Computed values

At the transition-state theory with Eckart tunneling on r2SCAN-D4//ωB97X-D3(BJ) level, the gas-phase protolysis Sc(Me-amd)3 + H2O2 → Sc(Me-amd)2(OOH) + HMe-amd (HMe-amd: N,N'-dimethylacetamidine, Me-amd: N,N'-dimethylacetamidinate) (remark: the same calculation in ωB97M-V missed its lab check on rates; overstated, as the saddle lies below the reactants) shows a log₁₀[k_∞(100 °C)/(cm³ molec⁻¹ s⁻¹)] of -9.4, a log₁₀[k_∞(200 °C)/(cm³ molec⁻¹ s⁻¹)] of -9.4, a log₁₀[k_∞(300 °C)/(cm³ molec⁻¹ s⁻¹)] of -9.7 and a log₁₀[k_∞(400 °C)/(cm³ molec⁻¹ s⁻¹)] of -10.4.
According to transition-state theory with Eckart tunneling on r2SCAN-D4//ωB97X-D3(BJ), the gas-phase protolysis MoH2(EtCp)2 + N2H4 → MoH2(NH2NH)(EtCp) + EtCpH (EtCpH: 1-ethylcyclopentadiene) (remark: the same calculation in ωB97M-V missed its lab check on rates) has a log₁₀[k_∞(100 °C)/(cm³ molec⁻¹ s⁻¹)] of -33.7, a log₁₀[k_∞(200 °C)/(cm³ molec⁻¹ s⁻¹)] of -29.8, a log₁₀[k_∞(300 °C)/(cm³ molec⁻¹ s⁻¹)] of -27.2 and a log₁₀[k_∞(400 °C)/(cm³ molec⁻¹ s⁻¹)] of -25.3.
At the transition-state theory with Eckart tunneling on ωB97M-V//ωB97X-D3(BJ) level, the gas-phase reaction of (η5-C5H5)In with N₂H₄ to form In(NH₂NH) and C5H6 (remark: this method missed its lab check on rates) shows a log₁₀[k_∞(100 °C)/(cm³ molec⁻¹ s⁻¹)] of -29.0, a log₁₀[k_∞(200 °C)/(cm³ molec⁻¹ s⁻¹)] of -25.7, a log₁₀[k_∞(300 °C)/(cm³ molec⁻¹ s⁻¹)] of -23.5 and a log₁₀[k_∞(400 °C)/(cm³ molec⁻¹ s⁻¹)] of -22.0.
According to transition-state theory with Eckart tunneling on PW6B95-D3(BJ)//ωB97X-D3(BJ), Ti(CH₃CH(CH₃)O)4(g) + CH₃OH(g) → Ti(CH₃CH(CH₃)O)3(CH₃O)(g) + CH₃CH(CH₃)OH(g) (remark: the same calculation in ωB97M-V missed its lab check on rates) has a log₁₀[k_∞(100 °C)/(cm³ molec⁻¹ s⁻¹)] of -17.2, a log₁₀[k_∞(200 °C)/(cm³ molec⁻¹ s⁻¹)] of -16.8, a log₁₀[k_∞(300 °C)/(cm³ molec⁻¹ s⁻¹)] of -16.5 and a log₁₀[k_∞(400 °C)/(cm³ molec⁻¹ s⁻¹)] of -16.3.
According to transition-state theory with Eckart tunneling on ωB97M-V//ωB97X-D3(BJ), the gas-phase proton-transfer reaction HfCl₂F₂ + HF → HfClF₃ + HCl (remark: this method missed its lab check on rates; overstated, as the saddle lies below the reactants) has a log₁₀[k_∞(100 °C)/(cm³ molec⁻¹ s⁻¹)] of -11.9, a log₁₀[k_∞(200 °C)/(cm³ molec⁻¹ s⁻¹)] of -12.2, a log₁₀[k_∞(300 °C)/(cm³ molec⁻¹ s⁻¹)] of -12.3 and a log₁₀[k_∞(400 °C)/(cm³ molec⁻¹ s⁻¹)] of -12.3.
According to transition-state theory with Eckart tunneling on r2SCAN-D4//ωB97X-D3(BJ), the gas-phase conversion of Hf(N(CH₃)₂)4 to Hf(N(CH₃)₂)3(SiCl₃) by SiHCl₃ with elimination of HN(CH₃)₂ (remark: not checked against measurements) has a log₁₀[k_∞(100 °C)/(cm³ molec⁻¹ s⁻¹)] of -20.4, a log₁₀[k_∞(200 °C)/(cm³ molec⁻¹ s⁻¹)] of -19.3, a log₁₀[k_∞(300 °C)/(cm³ molec⁻¹ s⁻¹)] of -18.6 and a log₁₀[k_∞(400 °C)/(cm³ molec⁻¹ s⁻¹)] of -18.0.
According to transition-state theory with Eckart tunneling on PBE0-D3(BJ)//ωB97X-D3(BJ), the gas-phase proton-transfer reaction Pt(CH₃O)Cl(CO)₂ + CH₃OH → Pt(CH₃O)₂(CO)₂ + HCl (remark: the same calculation in ωB97M-V missed its lab check on rates; a lower saddle may exist) has a log₁₀[k_∞(100 °C)/(cm³ molec⁻¹ s⁻¹)] of -22.7, a log₁₀[k_∞(200 °C)/(cm³ molec⁻¹ s⁻¹)] of -20.9, a log₁₀[k_∞(300 °C)/(cm³ molec⁻¹ s⁻¹)] of -19.8 and a log₁₀[k_∞(400 °C)/(cm³ molec⁻¹ s⁻¹)] of -19.0.
According to transition-state theory with Eckart tunneling on PW6B95-D3(BJ)//ωB97X-D3(BJ), the gas-phase proton-transfer reaction Mo(CH₂CHCH₂)₄ + N₂H₄ → Mo(CH₂CHCH₂)₃(NH₂NH) + CH₃CHCH₂ (remark: the same calculation in ωB97M-V missed its lab check on rates) has a log₁₀[k_∞(100 °C)/(cm³ molec⁻¹ s⁻¹)] of -27.3, a log₁₀[k_∞(200 °C)/(cm³ molec⁻¹ s⁻¹)] of -24.6, a log₁₀[k_∞(300 °C)/(cm³ molec⁻¹ s⁻¹)] of -22.8 and a log₁₀[k_∞(400 °C)/(cm³ molec⁻¹ s⁻¹)] of -21.4.
According to transition-state theory with Eckart tunneling on ωB97M-V//ωB97X-D3(BJ), the gas-phase reaction HN(CH3)2 + SiCl(OSiH3)3 → HCl + Si(OSiH3)3(N(CH3)2) (second reactant: a molecular model of a chloride; surface modeled: silica) (remark: not checked against measurements; overstated, as the saddle lies below the reactants) has a log₁₀[k_∞(100 °C)/(cm³ molec⁻¹ s⁻¹)] of -17.8, a log₁₀[k_∞(200 °C)/(cm³ molec⁻¹ s⁻¹)] of -17.5, a log₁₀[k_∞(300 °C)/(cm³ molec⁻¹ s⁻¹)] of -17.2 and a log₁₀[k_∞(400 °C)/(cm³ molec⁻¹ s⁻¹)] of -17.0.
According to transition-state theory with Eckart tunneling on PBE0-D3(BJ)//ωB97X-D3(BJ), the gas-phase ligand exchange W(CH3)3Cl3 + Al(CH3)3 → W(CH3)4Cl2 + Al(CH3)2Cl (remark: not checked against measurements; overstated, as the saddle lies below the reactants) has a log₁₀[k_∞(100 °C)/(cm³ molec⁻¹ s⁻¹)] of -12.1, a log₁₀[k_∞(200 °C)/(cm³ molec⁻¹ s⁻¹)] of -13.0, a log₁₀[k_∞(300 °C)/(cm³ molec⁻¹ s⁻¹)] of -13.5 and a log₁₀[k_∞(400 °C)/(cm³ molec⁻¹ s⁻¹)] of -13.8.
At the transition-state theory with Eckart tunneling on PW6B95-D3(BJ)//ωB97X-D3(BJ) level, gas-phase protolytic ligand exchange between Al(CH₃)₃ and (CH₃)₂NNH₂ forming Al(CH₃N(CH₃)NH)(CH₃)₂ and CH₄ (remark: the same calculation in ωB97M-V missed its lab check on rates) shows a log₁₀[k_∞(100 °C)/(cm³ molec⁻¹ s⁻¹)] of -16.9, a log₁₀[k_∞(200 °C)/(cm³ molec⁻¹ s⁻¹)] of -16.5, a log₁₀[k_∞(300 °C)/(cm³ molec⁻¹ s⁻¹)] of -16.3 and a log₁₀[k_∞(400 °C)/(cm³ molec⁻¹ s⁻¹)] of -16.0.
According to transition-state theory with Eckart tunneling on r2SCAN-D4//ωB97X-D3(BJ), the gas-phase abstraction Rh(cod)Cp + F → Rh(cyclo[CH2CH2CHCHCH2CHCHCH])Cp + HF (cod: 1,5-cyclooctadiene) (remark: not checked against measurements; in ωB97M-V at 300 °C it's limited by collisions, so only an upper bound; overstated, as the saddle lies below the reactants) has a log₁₀[k_∞(100 °C)/(cm³ molec⁻¹ s⁻¹)] of -9.3, a log₁₀[k_∞(200 °C)/(cm³ molec⁻¹ s⁻¹)] of -9.2, a log₁₀[k_∞(300 °C)/(cm³ molec⁻¹ s⁻¹)] of -9.2 and a log₁₀[k_∞(400 °C)/(cm³ molec⁻¹ s⁻¹)] of -9.2.